Calculated properties

| crystal | system | functional | remark | O vacancy filling energy relative to ½Cl2 (q = 0 empty, q = +1 filled, E_F at the CBM, negative if exothermic) [eV] | O vacancy filling energy relative to ½Cl2 (q = +2 empty, q = +1 filled, E_F at the CBM, negative if exothermic) [eV] |
|---|---|---|---|---|---|
| Cl on O's site in amorphous InGaZnO4 | at an O site originally bonded to Ga at 1.82 Å, In at 2.10 Å, In at 2.11 Å | HSE06 hybrid DFT | a learned potential made the glass; not checked against measurements; one site in one model | -2.35 | -2.61 |